DFT results

crystal, symmetry, case, functional, remark, result
diamond cubic elemental silicon, -, "Sn–H complex (Sn_Si–H_i), charge -1, C3v symmetry, local vibrational mode: the highest of 2, mainly a stretch of Si-H", DFT (r2SCAN), -, share of the mode's kinetic energy (on the defect's H) 0.98; angle of the motion from a ⟨111⟩ direction (for the defect's H) 0 degrees
zinc-blende SiGe, F-43m, "interstitial B, an ordered alloy, charge -1, Cs symmetry, local vibrational mode: the 2nd highest of 5 found about its light atoms", DFT (r2SCAN), "the defect has a further local mode, which wasn't calculated; may depend on the cell's size and k-points", "share of the mode's kinetic energy (on the defect's B) 0.80; share of the mode's kinetic energy (on a Si 2.03 Å from the defect's B, the higher in share of 2 such) 0.10; share of the mode's kinetic energy (on a Si 2.03 Å from the defect's B, the lower in share of 2 such) 0.10; angle of the motion from a ⟨110⟩ direction (for the defect's B) 0 degrees"